[r2SCAN molecular dynamics] GaN(101̄0) slab whose top Ga atoms each carry one NH₂ and whose top N atoms each carry one H, recoil ejection of Ga(NH2) from the surface, kick along the outward normal to the group Ga(NH2) as a whole, which has 3 Ga-N bonds to the surface and whose Ga lies 2.47 Å below the highest atom, 0.99 nm² cell at 0 K, one trajectory after a recoil of 12.65 eV (remark: may be off, as the trajectory didn't conserve energy well): normal kinetic energy of Ga(NH₂) at 144.14 fs = 0.37 eV, normal kinetic energy of Ga(NH₂) at 202.39 fs = 0.29 eV, normal kinetic energy of Ga(NH₂) at 263.3 fs = 0.32 eV